DFT results

| compound | space group | case | method | remark | result |
|---|---|---|---|---|---|
| tetragonal Co3 Pt1 | I4/mmm | (100) facet, 3.6 Å film | r2SCAN+SOC | - | magnetization M 1.63 μB/atom |
| monoclinic Cu1 Ga1 Pt4 | C2/m | (100) facet, 5.5 Å film | r2SCAN+SOC | - | DOS near E_F (about ±0.2 eV) 0.880 states/eV per atom |
| tetragonal Ga1 Ni2 Sb1 Zr2 | I-42d | - | MS1 | doubtful: it includes the strain energy of another functional's geometry | enthalpy of formation -0.80 eV per atom |
| CuAl2-type AgIn2 | - | ruthenium on the indium site, 6.25% Ru | DFT-LDA | - | DOS near E_F (about ±0.4 eV) 0.439 states/eV per atom |
| Cd3SnS4 | P4/mmm | Se substituting for S (next to 5 Cd and 1 Sn), 1 in 16 | r2SCAN-L | - | DOS near E_F (about ±0.4 eV) 0.104 states/eV per atom |
| TiVInC | P-3m1 | neutral C vacancy (next to 6 V), 32-atom cell | HSE | - | DOS near E_F (about ±0.4 eV) 0.323 states/eV per atom |
| rhombohedral Al1 B2 Lu1 O6 | R-3 | nitrogen on the oxygen site, 1 in 24 | HSE | - | substitutional energy 5.20 eV |
| tetragonal Pd2 Sn1 Ti1 | I4/mmm | - | r²SCAN | - | DOS near E_F (about ±0.2 eV) 0.500 states/eV per atom; Fermi velocity averaged over the Fermi surface 3.170 10⁵ m/s |
| tetragonal Al5 Ru1 | I4/mcm | neutral interstitial aluminum, 24-atom cell, Ru-rich | LAK | doubtful: it includes the strain energy of another functional's geometry | formation energy E_f 1.33 eV |
| NaCN4H3O | Pmma | - | r²SCAN | - | effective mass of electrons 2.28 m_0 |
| tetragonal In2 Se1 Sn1 | I-42d | (110) facet, 9.0 Å film | HSE | - | calculated energy gap 1.10 eV |
| orthorhombic yttrium orthoaluminate | Pnma | titanium on the aluminum site, 1 in 8 | r²SCAN | - | calculated largest energy gap near the Fermi level 3.683 eV; calculated E_gap (HOMO-LUMO) 0.886 eV |
| trigonal S3 Se7 Sn4 V1 | P3m1 | antimony on the tin site (site 2 of 4), 1 in 12 | HISS | doubtful: the cells may differ in a second way, such as a distortion that only some of them made, so their differences needn't come from the stated change | net magnetic moment of the simulation cell (spin only) 3.561 μB |
| rhombohedral O3 Os1 Tl1 | R-3 | neutral thallium-on-osmium antisite, 40-atom cell | HSE | doubtful: the cells may be in different spin or electronic states, so their differences needn't come from the stated change | calculated E_gap (HOMO-LUMO) 0.247 eV |
| SrScP | P4/nmm | (100) surface, 4.2 Å film | r2SCAN+SOC | - | γ_surf 0.78 J m⁻² |
| orthorhombic Pb7 S5 Se1 Te1 | Imm2 | neutral sulfur-site vacancy (site 2 of 5), 28-atom cell, from the pure elements | HSE | doubtful: it includes the strain energy of another functional's geometry | formation energy E_f 2.33 eV |